compound; symmetry; system; theory; result; lab value
CaCuSi3; I4mm, No. 107; -; r²SCAN; "lattice parameter a 4.160 Å; c lattice constant 9.715 Å; crystal density 3.712 g/cm3; average nearest-neighbor distance 2.516 Å"; -
MgBeZn2S4; P3m1, No. 156; -; HSE06; "lattice parameter a 3.772 Å; c lattice constant 12.47 Å; crystal density 3.158 g/cm3; average nearest-neighbor distance 2.270 Å"; -
HfTi2Cr; Immm, No. 71; -; r²SCAN; "lattice parameter a 3.139 Å; unit cell dimension b 4.653 Å; c lattice constant 9.235 Å; crystal density 8.031 g/cm3; average nearest-neighbor distance 2.587 Å"; -
TiAl3; Pm-3m, No. 221; under 12 GPa pressure; r²SCAN; "lattice parameter a 3.842 Å; crystal density 3.771 g/cm3; average nearest-neighbor distance 2.717 Å; average distance from the Ti site to its 12 nearest neighbors 2.717 Å"; "TiAl3 (D0_22, I4/mmm) at ambient pressure: density = 3.45 g/cm³; TiAl3 (metastable L1_2, AuCu3 type, Pm-3m) at ambient pressure: a = 4.001 Å (made by mechanical alloying)"